Compound & Symmetry & Method & Permittivity at 633 nm (ε1) & Permittivity at 633 nm (ε2) \\
\hline
IrRhTiHf & F-43m, cubic & DFT (r2SCAN) & 0.14 & 8.9 \\
Au$_2$Ag$_2$Ba & I4/mmm, tetragonal & DFT (r2SCAN) & -2.0 & 6.7 \\
Ru$_2$Tm & P6$_3$/mmc, hexagonal & DFT (r2SCAN) & -7.4 & 36 \\
Ni$_4$CaAsP$_2$ & P4/mmm, tetragonal & DFT (r2SCAN) & -0.12 & 9.5 \\
CuSr$_2$H$_6$ & I4/mmm, tetragonal & DFT (r2SCAN) & 1.1 & 0.51 \\
Sc2HfB6 & P6/mmm & DFT (r2SCAN) & 9.8 & 5.1 \\
Mn6CoRh & P4/mmm & DFT (r2SCAN) & 1.3 & 34 \\
Zn$_4$Ni$_2$Sr$_3$ & C2/m, monoclinic & DFT (r2SCAN) & -7.7 & 13 \\
La2Pd9Sn4 & P-3m1 & DFT (r2SCAN) & -6.3 & 8.4 \\
Zn$_6$Cu$_2$Rh & C2/m, monoclinic & DFT (r2SCAN) & -6.8 & 20 \\
AgMg$_2$La$_3$ & Cmmm, orthorhombic & DFT (r2SCAN) & -7.1 & 15 \\
Ag$_6$ZrSc & C2/m, monoclinic & DFT (r2SCAN) & -1.9 & 11 \\
PtMgGe$_2$ & Cmcm, orthorhombic & DFT (r2SCAN) & -0.32 & 22 \\
AlPtO$_2$ & R-3m, rhombohedral & DFT (r2SCAN) & -0.21 & 3.5 \\
TiAuZn2 & F-43m & DFT (r2SCAN) & 1.1 & 16 \\
Au$_2$Sb & C2/m, monoclinic & DFT (r2SCAN) & -13 & 22 \\
CrMgNa$_2$H$_6$ & P4/mmm, tetragonal & DFT (r2SCAN) & 1.7 & 0.49 \\
AgZr4S8 & R-3m & DFT (r2SCAN) & 11 & 1.5 \\
Zn$_6$TiMg & P4/mmm, tetragonal & DFT (r2SCAN) & 0.22 & 25 \\
Al$_3$Pt$_5$La$_2$ & Ibam, orthorhombic & DFT (r2SCAN) & -4.4 & 15 \\
Rh$_4$NiY$_5$ & P4/mmm, tetragonal & DFT (r2SCAN) & -4.4 & 9.0 \\
SnSc$_5$ & Cmmm, orthorhombic & DFT (r2SCAN) & -1.4 & 15 \\
Ag3Ga & Imm2 & DFT (r2SCAN) & -19 & 17 \\
Sr2ZnInN & P21/m & r2SCAN+rVV10 & 1.8 & 8.5 \\